{"compound": "AgSbTe", "space_group": "Pnma", "method": "HSE06 with spin-orbit coupling", "E_inv (HSE06, negative for inverted bands) [eV]": -0.13}